DFT results

* In3GaTe4 (Pm): PET-MAD-S 1.6+D3(BJ) (machine-learned potential) formation energy from the elements -0.45 eV per atom
* GaScY2N4 (P4mm): GGA-PBEsol formation energy from the elements -1.39 eV per atom